Relaxed structures from a DFT study of the reaction As(CH3)3(g) → As(CH3)2* + CH3* (dissociative adsorption) at the two atoms of one dimer (bare As and bare As) on clean GaAs(001)-c(4×4)β

They can include metastable forms and reference structures, such as a clean host or a free molecule. Learned potentials proposed many of the starting structures, and made any amorphous part.

A slab (As39C3Ga24H21), relaxed in r2SCAN+rVV10 with the first 28 atoms held:
87
Lattice="11.2954 0 0 0 11.2954 0 0 0 30" pbc="T T F"
H 0.589 0.589 6
H 6.237 0.589 6
H 2.235 2.235 6
H 7.882 2.235 6
H 5.058 5.058 6
H 10.706 5.058 6
H 0.589 6.237 6
H 6.237 6.237 6
H 2.235 7.882 6
H 7.882 7.882 6
H 5.058 10.706 6
H 10.706 10.706 6
As 1.412 1.412 6.994
As 7.06 1.412 6.994
As 4.236 4.236 6.994
As 9.883 4.236 6.994
As 1.412 7.06 6.994
As 7.06 7.06 6.994
As 4.236 9.883 6.994
As 9.883 9.883 6.994
Ga 2.824 0 8.406
Ga 8.472 0 8.406
Ga 0 2.824 8.406
Ga 5.648 2.824 8.406
Ga 2.824 5.648 8.406
Ga 8.472 5.648 8.406
Ga 0 8.472 8.406
Ga 5.648 8.472 8.406
As 9.88 1.427 9.821
As 4.219 1.473 9.818
As 1.474 4.219 9.819
As 7.089 4.202 9.815
As 4.202 7.09 9.816
As 9.892 7.111 9.814
As 1.429 9.879 9.821
As 7.11 9.892 9.816
Ga 5.684 0.059 11.178
Ga 5.61 5.609 11.18
Ga 0.061 5.688 11.176
Ga 8.622 8.622 11.248
Ga 0.044 0.042 11.252
Ga 2.894 2.892 11.31
Ga 8.545 2.873 11.252
Ga 2.874 8.546 11.254
As 7.104 7.104 12.396
As 10.015 4.246 12.589
As 4.242 10.016 12.598
As 1.46 1.457 12.661
As 7.103 1.451 12.65
As 1.452 7.103 12.652
As 4.268 4.267 12.804
As 9.983 9.981 12.807
Ga 8.515 5.712 13.748
Ga 5.713 8.514 13.749
Ga 2.868 0.072 14.129
Ga 0.07 2.872 14.115
Ga 8.614 0.254 14.173
Ga 5.605 2.664 14.17
Ga 2.665 5.604 14.171
Ga 0.254 8.612 14.177
As 7.169 4.4 15.269
As 9.81 7.057 15.291
As 4.403 7.166 15.272
As 7.062 9.806 15.289
As 4.2 1.382 15.725
As 10.021 1.563 15.69
As 1.383 4.192 15.718
As 1.562 10.014 15.707
As 6.189 6.183 16.711
As 8.02 8.018 16.742
As 8.907 3.481 16.782
As 10.741 5.308 16.789
As 3.491 8.903 16.789
As 5.321 10.739 16.792
H 0.794 0.343 18.334
As 10.048 10.117 18.304
H 0.707 8.525 18.613
H 10.639 1.233 18.828
C 11.185 0.296 18.938
H 10.485 7.722 19.056
C 11.054 8.649 19.137
H 8.048 11.173 19.469
H 8.024 9.415 19.682
C 8.661 10.298 19.688
H 0.143 0.137 19.987
H 11.246 8.868 20.188
H 9.119 10.411 20.672

A slab (As39C3Ga24H21), relaxed in r2SCAN+rVV10 with the first 28 atoms held:
87
Lattice="11.2954 0 0 0 11.2954 0 0 0 30" pbc="T T F"
H 0.589 0.589 6
H 6.237 0.589 6
H 2.235 2.235 6
H 7.882 2.235 6
H 5.058 5.058 6
H 10.706 5.058 6
H 0.589 6.237 6
H 6.237 6.237 6
H 2.235 7.882 6
H 7.882 7.882 6
H 5.058 10.706 6
H 10.706 10.706 6
As 1.412 1.412 6.994
As 7.06 1.412 6.994
As 4.236 4.236 6.994
As 9.883 4.236 6.994
As 1.412 7.06 6.994
As 7.06 7.06 6.994
As 4.236 9.883 6.994
As 9.883 9.883 6.994
Ga 2.824 0 8.406
Ga 8.472 0 8.406
Ga 0 2.824 8.406
Ga 5.648 2.824 8.406
Ga 2.824 5.648 8.406
Ga 8.472 5.648 8.406
Ga 0 8.472 8.406
Ga 5.648 8.472 8.406
As 9.878 1.429 9.821
As 4.219 1.473 9.819
As 1.473 4.219 9.818
As 7.089 4.202 9.816
As 4.202 7.089 9.815
As 9.892 7.11 9.816
As 1.427 9.88 9.821
As 7.111 9.891 9.814
Ga 5.688 0.059 11.175
Ga 5.61 5.61 11.18
Ga 0.059 5.684 11.178
Ga 8.623 8.623 11.248
Ga 0.042 0.045 11.251
Ga 2.893 2.894 11.311
Ga 8.546 2.874 11.255
Ga 2.874 8.546 11.252
As 7.105 7.105 12.396
As 10.016 4.241 12.597
As 1.45 7.102 12.649
As 4.245 10.016 12.591
As 1.458 1.459 12.662
As 7.103 1.451 12.652
As 4.268 4.267 12.804
As 9.981 9.984 12.806
Ga 8.514 5.712 13.749
Ga 5.712 8.515 13.748
Ga 2.87 0.069 14.117
Ga 0.07 2.866 14.127
Ga 8.612 0.255 14.178
Ga 5.603 2.662 14.171
Ga 2.664 5.603 14.168
Ga 0.254 8.613 14.171
As 7.167 4.399 15.268
As 9.806 7.063 15.288
As 4.398 7.167 15.267
As 7.058 9.809 15.292
As 4.194 1.381 15.721
As 10.013 1.563 15.707
As 1.381 4.198 15.723
As 1.563 10.017 15.69
As 6.18 6.182 16.707
As 8.013 8.013 16.741
As 8.905 3.493 16.789
As 10.74 5.32 16.791
As 3.482 8.905 16.781
As 5.308 10.738 16.791
H 0.37 0.74 18.294
As 10.088 10.038 18.299
H 8.519 0.71 18.623
H 1.204 10.584 18.874
C 0.28 11.159 18.934
H 7.695 10.497 19.054
C 8.63 11.052 19.141
H 11.096 7.991 19.423
H 9.348 8.045 19.704
C 10.259 8.642 19.675
H 0.099 0.166 19.967
H 8.853 11.234 20.193
H 10.43 9.093 20.653

A slab (As39C3Ga24H21), relaxed in r2SCAN+rVV10 with the first 28 atoms held:
87
Lattice="11.2954 0 0 0 11.2954 0 0 0 30" pbc="T T F"
H 0.589 0.589 6
H 6.237 0.589 6
H 2.235 2.235 6
H 7.882 2.235 6
H 5.058 5.058 6
H 10.706 5.058 6
H 0.589 6.237 6
H 6.237 6.237 6
H 2.235 7.882 6
H 7.882 7.882 6
H 5.058 10.706 6
H 10.706 10.706 6
As 1.412 1.412 6.994
As 7.06 1.412 6.994
As 4.236 4.236 6.994
As 9.883 4.236 6.994
As 1.412 7.06 6.994
As 7.06 7.06 6.994
As 4.236 9.883 6.994
As 9.883 9.883 6.994
Ga 2.824 0 8.406
Ga 8.472 0 8.406
Ga 0 2.824 8.406
Ga 5.648 2.824 8.406
Ga 2.824 5.648 8.406
Ga 8.472 5.648 8.406
Ga 0 8.472 8.406
Ga 5.648 8.472 8.406
As 9.88 1.427 9.819
As 4.219 1.473 9.82
As 1.474 4.218 9.819
As 7.09 4.201 9.816
As 4.201 7.091 9.814
As 9.892 7.111 9.816
As 1.428 9.879 9.822
As 7.109 9.894 9.816
Ga 5.683 0.059 11.182
Ga 5.61 5.612 11.176
Ga 0.06 5.684 11.177
Ga 8.623 8.626 11.248
Ga 0.044 0.045 11.25
Ga 2.892 2.891 11.312
Ga 8.547 2.869 11.252
Ga 2.877 8.548 11.255
As 7.1 7.11 12.392
As 10.019 4.234 12.591
As 1.455 7.103 12.648
As 4.239 10.018 12.603
As 1.457 1.458 12.664
As 7.104 1.45 12.655
As 4.27 4.266 12.8
As 9.981 9.987 12.805
Ga 8.512 5.708 13.729
Ga 5.715 8.521 13.755
Ga 2.858 0.07 14.135
Ga 0.072 2.866 14.13
Ga 8.617 0.262 14.181
Ga 5.6 2.662 14.172
Ga 2.669 5.601 14.164
Ga 0.26 8.618 14.165
As 7.172 4.405 15.265
As 9.801 7.061 15.261
As 4.402 7.172 15.272
As 7.059 9.803 15.311
As 4.196 1.381 15.725
As 10.02 1.567 15.717
As 1.388 4.201 15.718
As 1.55 10.016 15.714
As 6.185 6.182 16.715
As 8.012 7.984 16.746
As 8.916 3.514 16.787
As 10.746 5.335 16.772
As 3.477 8.899 16.796
As 5.301 10.734 16.806
H 10.046 10.122 17.748
H 7.884 0.851 18.046
C 10.125 10.056 18.834
C 8.039 0.803 19.125
H 10.55 9.086 19.096
H 10.786 10.853 19.181
H 8.902 1.416 19.389
H 7.146 1.186 19.62
As 8.334 10.224 19.633
H 9.67 0.07 21.5
C 8.931 10.564 21.479
H 9.37 9.653 21.884
H 8.073 10.841 22.09

A slab (As39C3Ga24H21), relaxed in r2SCAN+rVV10 with the first 28 atoms held:
87
Lattice="11.2954 0 0 0 11.2954 0 0 0 30" pbc="T T F"
H 0.589 0.589 6
H 6.237 0.589 6
H 2.235 2.235 6
H 7.882 2.235 6
H 5.058 5.058 6
H 10.706 5.058 6
H 0.589 6.237 6
H 6.237 6.237 6
H 2.235 7.882 6
H 7.882 7.882 6
H 5.058 10.706 6
H 10.706 10.706 6
As 1.412 1.412 6.994
As 7.06 1.412 6.994
As 4.236 4.236 6.994
As 9.883 4.236 6.994
As 1.412 7.06 6.994
As 7.06 7.06 6.994
As 4.236 9.883 6.994
As 9.883 9.883 6.994
Ga 2.824 0 8.406
Ga 8.472 0 8.406
Ga 0 2.824 8.406
Ga 5.648 2.824 8.406
Ga 2.824 5.648 8.406
Ga 8.472 5.648 8.406
Ga 0 8.472 8.406
Ga 5.648 8.472 8.406
As 9.88 1.427 9.821
As 4.219 1.473 9.818
As 1.473 4.219 9.819
As 7.089 4.202 9.815
As 4.202 7.09 9.816
As 9.891 7.111 9.814
As 1.428 9.878 9.821
As 7.11 9.892 9.816
Ga 5.684 0.059 11.178
Ga 5.61 5.61 11.18
Ga 0.06 5.688 11.175
Ga 8.622 8.622 11.249
Ga 0.044 0.042 11.251
Ga 2.893 2.892 11.31
Ga 8.546 2.874 11.252
Ga 2.874 8.547 11.255
As 7.104 7.104 12.396
As 7.102 1.451 12.65
As 10.014 4.246 12.589
As 4.241 10.016 12.598
As 1.46 1.457 12.661
As 1.452 7.103 12.652
As 4.267 4.266 12.803
As 9.983 9.981 12.807
Ga 8.513 5.711 13.749
Ga 5.71 8.512 13.75
Ga 2.866 0.071 14.129
Ga 0.068 2.871 14.113
Ga 8.612 0.254 14.172
Ga 5.603 2.663 14.17
Ga 2.664 5.602 14.171
Ga 0.255 8.612 14.176
As 7.167 4.398 15.27
As 9.809 7.058 15.29
As 4.401 7.165 15.273
As 7.062 9.806 15.286
As 4.199 1.38 15.726
As 10.019 1.563 15.689
As 1.38 4.191 15.717
As 1.562 10.012 15.707
As 6.187 6.183 16.712
As 8.019 8.019 16.739
As 8.906 3.48 16.782
As 10.74 5.307 16.79
As 3.492 8.903 16.791
As 5.322 10.738 16.792
H 0.769 0.357 18.32
As 10.026 10.125 18.289
H 0.652 8.492 18.606
C 11.171 0.293 18.939
H 10.62 1.229 18.861
H 10.413 7.728 19.058
C 11.004 8.642 19.132
H 8.025 11.203 19.428
H 7.975 9.445 19.639
C 8.623 10.321 19.655
H 0.147 0.11 19.98
H 11.203 8.865 20.181
H 9.069 10.428 20.644

A slab (As39C3Ga24H21), relaxed in r2SCAN+rVV10 with the first 28 atoms held:
87
Lattice="11.2954 0 0 0 11.2954 0 0 0 30" pbc="T T F"
H 0.589 0.589 6
H 6.237 0.589 6
H 2.235 2.235 6
H 7.882 2.235 6
H 5.058 5.058 6
H 10.706 5.058 6
H 0.589 6.237 6
H 6.237 6.237 6
H 2.235 7.882 6
H 7.882 7.882 6
H 5.058 10.706 6
H 10.706 10.706 6
As 1.412 1.412 6.994
As 7.06 1.412 6.994
As 4.236 4.236 6.994
As 9.883 4.236 6.994
As 1.412 7.06 6.994
As 7.06 7.06 6.994
As 4.236 9.883 6.994
As 9.883 9.883 6.994
Ga 2.824 0 8.406
Ga 8.472 0 8.406
Ga 0 2.824 8.406
Ga 5.648 2.824 8.406
Ga 2.824 5.648 8.406
Ga 8.472 5.648 8.406
Ga 0 8.472 8.406
Ga 5.648 8.472 8.406
As 9.88 1.426 9.82
As 4.218 1.474 9.818
As 1.473 4.22 9.82
As 7.09 4.201 9.814
As 4.201 7.09 9.815
As 9.894 7.109 9.815
As 1.427 9.88 9.82
As 7.11 9.892 9.816
Ga 5.684 0.06 11.177
Ga 5.609 5.609 11.178
Ga 0.061 5.686 11.182
Ga 8.624 8.622 11.247
Ga 0.045 0.044 11.253
Ga 2.893 2.892 11.311
Ga 8.547 2.872 11.251
Ga 2.871 8.546 11.253
As 7.108 7.101 12.391
As 7.101 1.454 12.65
As 10.018 4.237 12.594
As 4.238 10.019 12.593
As 1.461 1.458 12.664
As 1.45 7.108 12.656
As 4.267 4.267 12.803
As 9.985 9.981 12.806
Ga 8.519 5.709 13.744
Ga 5.711 8.514 13.734
Ga 2.866 0.068 14.131
Ga 0.074 2.867 14.128
Ga 8.616 0.258 14.167
Ga 5.603 2.666 14.172
Ga 2.664 5.603 14.168
Ga 0.254 8.617 14.188
As 7.175 4.4 15.27
As 9.809 7.054 15.283
As 4.404 7.171 15.262
As 7.058 9.804 15.277
As 4.199 1.383 15.723
As 10.018 1.559 15.703
As 1.384 4.199 15.723
As 1.558 10.026 15.717
As 6.188 6.191 16.708
As 8.013 8.004 16.726
As 8.91 3.487 16.794
As 10.741 5.322 16.794
As 3.491 8.901 16.784
As 5.319 10.736 16.785
H 10.308 0.117 18.469
As 10.745 8.928 18.702
H 8.779 10.551 18.707
C 9.815 10.625 19.04
H 1.63 10.16 19.121
H 1.738 8.505 19.746
C 1.099 9.384 19.673
H 8.85 7.736 19.91
C 9.904 7.885 20.144
H 9.839 10.867 20.104
H 10.388 6.911 20.215
H 0.855 9.748 20.672
H 9.994 8.409 21.096

A slab (As39C3Ga24H21), relaxed in r2SCAN+rVV10 with the first 28 atoms held:
87
Lattice="11.2954 0 0 0 11.2954 0 0 0 30" pbc="T T F"
H 0.589 0.589 6
H 6.237 0.589 6
H 2.235 2.235 6
H 7.882 2.235 6
H 5.058 5.058 6
H 10.706 5.058 6
H 0.589 6.237 6
H 6.237 6.237 6
H 2.235 7.882 6
H 7.882 7.882 6
H 5.058 10.706 6
H 10.706 10.706 6
As 1.412 1.412 6.994
As 7.06 1.412 6.994
As 4.236 4.236 6.994
As 9.883 4.236 6.994
As 1.412 7.06 6.994
As 7.06 7.06 6.994
As 4.236 9.883 6.994
As 9.883 9.883 6.994
Ga 2.824 0 8.406
Ga 8.472 0 8.406
Ga 0 2.824 8.406
Ga 5.648 2.824 8.406
Ga 2.824 5.648 8.406
Ga 8.472 5.648 8.406
Ga 0 8.472 8.406
Ga 5.648 8.472 8.406
As 9.88 1.428 9.821
As 4.218 1.474 9.819
As 1.473 4.219 9.82
As 7.09 4.201 9.814
As 4.202 7.09 9.815
As 9.894 7.109 9.816
As 1.426 9.88 9.819
As 7.11 9.892 9.816
Ga 5.684 0.061 11.178
Ga 5.61 5.609 11.178
Ga 0.06 5.684 11.182
Ga 8.625 8.623 11.247
Ga 0.045 0.044 11.252
Ga 2.891 2.893 11.312
Ga 8.548 2.875 11.252
Ga 2.87 8.546 11.252
As 7.109 7.101 12.392
As 7.104 1.455 12.648
As 10.018 4.239 12.6
As 4.234 10.019 12.591
As 1.458 1.458 12.665
As 1.451 7.104 12.655
As 4.266 4.271 12.801
As 9.986 9.982 12.806
Ga 5.708 8.514 13.729
Ga 8.52 5.714 13.751
Ga 2.866 0.073 14.131
Ga 0.07 2.861 14.134
Ga 8.617 0.259 14.169
Ga 5.603 2.671 14.165
Ga 2.664 5.603 14.173
Ga 0.261 8.618 14.181
As 7.173 4.403 15.271
As 9.803 7.059 15.305
As 4.406 7.175 15.267
As 7.06 9.803 15.262
As 4.201 1.39 15.717
As 10.018 1.552 15.713
As 1.381 4.197 15.726
As 1.567 10.02 15.718
As 6.185 6.187 16.714
As 7.99 8.011 16.741
As 8.899 3.477 16.795
As 10.734 5.304 16.803
As 3.512 8.916 16.79
As 5.336 10.75 16.773
H 10.136 10.122 17.726
H 0.798 7.93 18.101
C 10.021 10.24 18.805
H 9.037 10.666 19.007
C 0.758 8.157 19.167
H 10.797 10.919 19.162
H 1.369 9.038 19.368
H 1.148 7.301 19.718
As 10.181 8.478 19.671
C 10.532 9.14 21.493
H 0.02 9.898 21.479
H 9.618 9.569 21.9
H 10.84 8.307 22.124

A slab (As39C3Ga24H21), relaxed in r2SCAN+rVV10 with the first 28 atoms held:
87
Lattice="11.2954 0 0 0 11.2954 0 0 0 30" pbc="T T F"
H 0.589 0.589 6
H 6.237 0.589 6
H 2.235 2.235 6
H 7.882 2.235 6
H 5.058 5.058 6
H 10.706 5.058 6
H 0.589 6.237 6
H 6.237 6.237 6
H 2.235 7.882 6
H 7.882 7.882 6
H 5.058 10.706 6
H 10.706 10.706 6
As 1.412 1.412 6.994
As 7.06 1.412 6.994
As 4.236 4.236 6.994
As 9.883 4.236 6.994
As 1.412 7.06 6.994
As 7.06 7.06 6.994
As 4.236 9.883 6.994
As 9.883 9.883 6.994
Ga 2.824 0 8.406
Ga 8.472 0 8.406
Ga 0 2.824 8.406
Ga 5.648 2.824 8.406
Ga 2.824 5.648 8.406
Ga 8.472 5.648 8.406
Ga 0 8.472 8.406
Ga 5.648 8.472 8.406
As 9.879 1.437 9.825
As 4.22 1.464 9.824
As 1.464 4.22 9.824
As 7.085 4.211 9.809
As 4.211 7.085 9.809
As 9.882 7.117 9.81
As 1.437 9.879 9.825
As 7.117 9.882 9.81
Ga 0.045 0.045 11.249
Ga 5.687 0.032 11.175
Ga 8.546 2.901 11.247
Ga 5.605 5.605 11.188
Ga 0.032 5.687 11.175
Ga 2.901 8.546 11.247
Ga 2.889 2.889 11.308
Ga 8.63 8.63 11.259
As 7.106 7.106 12.397
As 7.106 1.452 12.601
As 9.971 4.285 12.629
As 1.452 7.106 12.601
As 4.285 9.971 12.629
As 1.456 1.456 12.665
As 4.26 4.26 12.809
As 9.991 9.991 12.818
Ga 8.466 5.752 13.827
Ga 5.752 8.466 13.827
Ga 2.88 0.048 14.103
Ga 8.597 0.288 14.15
Ga 5.621 2.633 14.136
Ga 0.048 2.881 14.103
Ga 2.633 5.621 14.136
Ga 0.288 8.597 14.15
As 7.104 4.35 15.287
As 4.35 7.104 15.287
As 9.862 7.118 15.294
As 7.118 9.862 15.294
As 4.215 1.349 15.689
As 9.993 1.599 15.694
As 1.349 4.215 15.689
As 1.599 9.993 15.694
As 8.885 3.505 16.784
H 4.026 4.031 16.838
As 10.737 5.336 16.783
As 5.873 5.872 16.819
As 8.338 8.339 16.834
As 3.505 8.885 16.785
As 5.335 10.737 16.783
C 4.589 4.587 17.582
As 9.982 9.983 17.64
H 5.162 3.893 18.2
H 3.903 5.156 18.21
H 8.047 0.184 18.371
H 0.177 8.045 18.379
C 10.832 8.739 18.923
C 8.736 10.837 18.918
H 10.1 8.184 19.509
H 8.177 10.107 19.502
H 9.338 0.162 19.584
H 0.159 9.341 19.587

A slab (As39C3Ga24H21), relaxed in r2SCAN+rVV10 with the first 28 atoms held:
87
Lattice="11.2954 0 0 0 11.2954 0 0 0 30" pbc="T T F"
H 0.589 0.589 6
H 6.237 0.589 6
H 2.235 2.235 6
H 7.882 2.235 6
H 5.058 5.058 6
H 10.706 5.058 6
H 0.589 6.237 6
H 6.237 6.237 6
H 2.235 7.882 6
H 7.882 7.882 6
H 5.058 10.706 6
H 10.706 10.706 6
As 1.412 1.412 6.994
As 7.06 1.412 6.994
As 4.236 4.236 6.994
As 9.883 4.236 6.994
As 1.412 7.06 6.994
As 7.06 7.06 6.994
As 4.236 9.883 6.994
As 9.883 9.883 6.994
Ga 2.824 0 8.406
Ga 8.472 0 8.406
Ga 0 2.824 8.406
Ga 5.648 2.824 8.406
Ga 2.824 5.648 8.406
Ga 8.472 5.648 8.406
Ga 0 8.472 8.406
Ga 5.648 8.472 8.406
As 9.879 1.437 9.825
As 4.22 1.463 9.824
As 1.464 4.22 9.824
As 7.084 4.211 9.809
As 4.21 7.085 9.809
As 9.883 7.116 9.811
As 1.437 9.879 9.825
As 7.117 9.882 9.81
Ga 0.044 0.045 11.249
Ga 5.687 0.032 11.175
Ga 8.546 2.901 11.246
Ga 5.605 5.605 11.188
Ga 0.033 5.687 11.175
Ga 2.9 8.546 11.247
Ga 2.889 2.889 11.308
Ga 8.63 8.63 11.259
As 7.105 7.106 12.395
As 7.106 1.452 12.601
As 9.971 4.284 12.628
As 1.452 7.106 12.602
As 4.284 9.97 12.628
As 1.456 1.456 12.666
As 4.26 4.26 12.809
As 9.992 9.992 12.818
Ga 8.465 5.751 13.824
Ga 5.751 8.466 13.826
Ga 2.88 0.047 14.104
Ga 5.621 2.633 14.136
Ga 0.048 2.881 14.103
Ga 2.634 5.621 14.135
Ga 8.598 0.289 14.15
Ga 0.287 8.597 14.151
As 7.104 4.35 15.286
As 4.35 7.103 15.286
As 9.86 7.118 15.291
As 7.118 9.862 15.293
As 4.216 1.348 15.689
As 9.994 1.601 15.696
As 1.349 4.216 15.689
As 1.6 9.992 15.695
As 8.887 3.509 16.784
H 4.031 4.026 16.833
As 10.738 5.339 16.781
As 5.874 5.872 16.819
As 8.337 8.336 16.832
As 3.507 8.884 16.784
As 5.336 10.736 16.783
C 4.591 4.584 17.578
As 9.982 9.983 17.628
H 5.164 3.892 18.197
H 3.902 5.15 18.205
H 8.059 0.209 18.338
H 0.156 8.039 18.394
C 10.828 8.755 18.928
C 8.739 10.858 18.893
H 10.092 8.226 19.532
H 8.168 10.14 19.48
H 9.344 0.182 19.558
H 0.169 9.363 19.572

A slab (As39C3Ga24H21), relaxed in r2SCAN+rVV10 with the first 28 atoms held:
87
Lattice="11.2954 0 0 0 11.2954 0 0 0 30" pbc="T T F"
H 0.589 0.589 6
H 6.237 0.589 6
H 2.235 2.235 6
H 7.882 2.235 6
H 5.058 5.058 6
H 10.706 5.058 6
H 0.589 6.237 6
H 6.237 6.237 6
H 2.235 7.882 6
H 7.882 7.882 6
H 5.058 10.706 6
H 10.706 10.706 6
As 1.412 1.412 6.994
As 7.06 1.412 6.994
As 4.236 4.236 6.994
As 9.883 4.236 6.994
As 1.412 7.06 6.994
As 7.06 7.06 6.994
As 4.236 9.883 6.994
As 9.883 9.883 6.994
Ga 2.824 0 8.406
Ga 8.472 0 8.406
Ga 0 2.824 8.406
Ga 5.648 2.824 8.406
Ga 2.824 5.648 8.406
Ga 8.472 5.648 8.406
Ga 0 8.472 8.406
Ga 5.648 8.472 8.406
As 9.877 1.438 9.827
As 4.217 1.465 9.822
As 1.463 4.218 9.821
As 7.089 4.209 9.811
As 4.219 7.084 9.804
As 9.878 7.117 9.81
As 1.438 9.879 9.827
As 7.112 9.887 9.814
Ga 5.684 0.044 11.18
Ga 5.612 5.607 11.186
Ga 0.029 5.681 11.167
Ga 2.925 8.556 11.238
Ga 0.036 0.039 11.251
Ga 2.886 2.887 11.309
Ga 8.552 2.905 11.256
Ga 8.63 8.635 11.261
As 7.104 7.111 12.401
As 7.104 1.461 12.607
As 9.981 4.283 12.643
As 1.476 7.097 12.559
As 4.285 9.989 12.642
As 1.446 1.454 12.662
As 4.263 4.261 12.801
As 9.984 9.987 12.826
Ga 8.461 5.75 13.827
Ga 5.738 8.461 13.831
Ga 2.852 0.053 14.117
Ga 5.613 2.643 14.141
Ga 0.038 2.851 14.124
Ga 2.614 5.6 14.112
Ga 0.316 8.568 14.103
Ga 8.554 0.267 14.166
As 7.112 4.36 15.297
As 4.292 7.12 15.25
As 9.929 7.095 15.255
As 7.09 9.841 15.34
As 4.196 1.369 15.691
As 9.973 1.565 15.712
As 1.369 4.189 15.686
As 1.543 9.993 15.689
As 5.933 6.015 16.734
As 9.004 8.912 16.673
As 8.899 3.507 16.8
As 10.762 5.324 16.781
As 3.466 8.894 16.775
As 5.296 10.755 16.801
H 4.162 4.139 17.033
C 4.736 4.781 17.698
H 4.058 5.388 18.299
H 5.361 4.171 18.351
As 8.374 7.466 18.576
H 6.06 8.501 18.889
H 10.833 7.775 19.197
H 7.306 9.689 19.344
C 7.016 8.64 19.393
C 9.907 8.149 19.631
H 9.926 9.237 19.664
H 6.918 8.339 20.437
H 9.805 7.75 20.642
